Calculated properties

Q: What does Stillinger-Weber (force field) give for trigonal HgCdSTe (space group P3m1, no. 156) ((0001)-plane biaxial strain: +2%) (remark: without LO-TO splitting)?
A: The top optical phonon is 317 cm⁻¹.

Q: What does WC give for FeNiB (space group Ima2) (+3.6% biaxial strain in the (001) plane, other dimensions held)?
A: The net moment is 0.76 μB per atom.

Q: What does SevenNet-0 (machine-learned potential) give for orthorhombic Ga2InAs3 (space group Imm2, no. 44) (under uniaxial strain of +4.5% in the [001] direction, other dimensions fixed) (remark: without LO-TO splitting)?
A: The top optical phonon is 201 cm⁻¹.

Q: What does DFT-PBE give for hexagonal ZrN (space group P6_3/mmc, no. 194) (under uniaxial strain of -3% in the [1-100] direction) (remark: without LO-TO splitting)?
A: The top optical phonon is 621 cm⁻¹.

Task: estimate the DFT-PBEsol result for Ba2ZrTaO6 (space group P4/mmm) (-2% uniaxial strain along [100]).
Answer: theoretical band gap 0.00 eV

Q: What does PET-OMat-S (machine-learned potential) give for monoclinic GeSi4 (space group Cm, no. 8) ((100)-plane biaxial strain: +1%)?
A: The energy relative to the unstrained cell is 2.330 meV/atom and the mean in-plane stress, positive in tension is 1.774 GPa.

Task: estimate the DFT-PBEsol result for trigonal FePb2Se2Te (space group P3m1, no. 156).
Answer: density of states within about 0.2 eV of the Fermi level 0.913 states/eV per atom, spin polarisation near the Fermi level -62.97 % and largest spin moment on one atom 3.140 μB

Task: estimate the HSEsol result for orthorhombic Al2In3As5 (space group Imm2, no. 44).
Answer: theoretical band gap 1.20 eV

Q: What does DFT-PBE give for brownmillerite-type In2Sr2O5 (under uniaxial strain of +0.8% in the [100] direction)?
A: The energy relative to the unstrained cell is 0.308 meV/atom and the uniaxial stress, positive in tension is 0.765 GPa.

As measured, PdCo (phase not stated) has an ordered moment of 1.97 μB (for Co, neutron diffraction).
Task: estimate the DFT-PBE result for rhombohedral PdCo (space group R-3m, no. 166).
Answer: density of states within about 0.2 eV of the Fermi level 1.176 states/eV per atom, mean Fermi velocity 3.349 10⁵ m/s, spin polarisation near the Fermi level -75.96 % and largest spin moment on one atom 1.934 μB

Q: What does TASK give for GeSc2Se2Te2 (space group I-4m2)?
A: The hole mass (harmonic mean over directions) is 0.188 m_e.

Q: What does MS2 give for Ag5CuSn6 (space group P-3m1)?
A: The volume is 21.6 Å³ per atom.

Q: What does CHGNet 0.3.0 (machine-learned potential) give for rhombohedral NaKF2 (space group R-3m, no. 166) ([11-20]–[0001] shear strain: +2.25%)?
A: The energy relative to the unstrained cell is 0.463 meV/atom and the shear stress is 0.402 GPa.

Task: estimate the DFT-PBE result for orthorhombic NiHfGe2 (space group Pmc2_1, no. 26) ((001)-plane biaxial strain: +1.5%).
Answer: lattice constant a 3.175 Å, lattice constant b 6.841 Å, lattice constant c 6.190 Å, density 9.447 g/cm³, mean distance to the nearest neighbour 2.509 Å and shortest distance from Ni to its first shell of neighbours 2.407 Å

As measured, Ta2C (P-3m1) at ambient pressure has a density of 15.1 g/cm³ (298 K). As measured, Ta2C (hcp, P-3m1) at ambient pressure has a = 3.105, c = 4.944 Å.
Q: What does DFT-PBE give for anti-CdI2-type Ta2C (under 5 GPa)?
A: The lattice constant a is 3.104 Å, the lattice constant c is 4.933 Å, the density is 15.08 g/cm³, the mean distance to the nearest neighbour is 2.186 Å, the shortest distance from Ta to its first shell of neighbours is 2.186 Å and the longest distance from Ta to its first shell of neighbours is 2.186 Å.

Q: What does DFT-PBEsol give for trigonal Cu3MoTi2 (space group P3m1, no. 156) (under 15 GPa)?
A: The lattice constant a is 2.587 Å, the lattice constant c is 13.15 Å, the density is 8.332 g/cm³, the mean distance to the nearest neighbour is 2.552 Å and the mean distance from the Mo site to its 12 nearest neighbours is 2.666 Å.

Q: What does PBE+rVV10L give for hexagonal AlBN2 (space group P-6m2, no. 187)?
A: The volume is 12.8 Å³ per atom.

Task: estimate the DFT-PBEsol result for tetragonal BiBaS2Br (space group I4mm, no. 107).
Answer: density of states within about 0.2 eV of the Fermi level 0.231 states/eV per atom

Task: estimate the SevenNet-0 (machine-learned potential) result for monoclinic CuCo4 (space group Cm, no. 8) (under uniaxial strain of -3% in the [100] direction, other dimensions fixed).
Answer: energy relative to the unstrained cell 8.563 meV/atom and uniaxial stress, positive in tension -8.724 GPa

Q: What does DFT-PBEsol give for B1-MoN?
A: The density of states within about 0.2 eV of the Fermi level is 0.801 states/eV per atom and the mean Fermi velocity is 6.381 10⁵ m/s.

Task: estimate the DFT-r2SCAN result for SrRu2SnO6 (space group P4/mmm) (at 8 GPa).
Answer: density of states within about 0.2 eV of the Fermi level 0.851 states/eV per atom

Q: What does DFT (LDA) give for AlB5N6 (space group Amm2)?
A: The energy of formation is -1.31 eV per atom.

As measured, unstrained SiC (cubic, F-43m) has a smallest direct gap of 6.0 eV (300 K).
Task: estimate the HSE06@PBE result for hexagonal SiC (space group P6_3mc, no. 186) ((0001)-plane biaxial strain: -0.8%).
Answer: theoretical smallest direct gap 4.133 eV

Task: estimate the PBEsol+U result for trigonal Mn2Cd4S3Se3 (space group P3m1, no. 156) (in the unit cell of Cd4Zn2S3Se3).
Answer: net moment 0.83 μB per atom

Q: What does revTPSS give for hexagonal Mg4As2Se (space group P-6m2, no. 187)?
A: The hole mass (harmonic mean over directions) is 0.512 m_e.

Task: estimate the DFT-r2SCAN result for monoclinic CoInCa2O5 (space group Cc, no. 9).
Answer: net moment 0.00 μB per atom

Q: What does TPSS give for rhombohedral GaAgNi8Zr2 (space group R3m, no. 160)?
A: The density of states within about 0.4 eV of the Fermi level is 0.761 states/eV per atom.

Task: estimate the DFT-r2SCAN result for rhombohedral Zn3CdSSe3 (space group R3m, no. 160) (under uniaxial strain of +2% in the [1-100] direction, other dimensions fixed).
Answer: hole mass (harmonic mean over directions) 0.327 m_e, energy relative to the unstrained cell 2.713 meV/atom and uniaxial stress, positive in tension 2.011 GPa

Q: What does DFT-r2SCAN give for BaYCu2O5 (space group P4/mmm) (-2.25% biaxial strain in the (001) plane)?
A: The density of states within about 0.2 eV of the Fermi level is 0.463 states/eV per atom and the mean in-plane stress, positive in tension is -8.417 GPa.

Q: What does DFT-PBEsol give for monoclinic Sn5SbAs6 (space group Cm, no. 8)?
A: The density of states within about 0.4 eV of the Fermi level is 0.398 states/eV per atom.

Q: What does PBE+D3(BJ) give for Ga4TeSe2S (space group P3m1) (P3m1 order with 0% unlike pairs)?
A: The density is 4.937 g/cm³, the mean distance to the nearest neighbour is 2.473 Å, the lattice constant a is 3.819 Å and the lattice constant c is 31.76 Å.

Q: What does DFT-PBEsol give for rhombohedral Hf5SnN8 (space group R-3m, no. 166) (remark: doubtful: it includes the strain energy of another functional's geometry)?
A: The energy of formation is -1.49 eV per atom.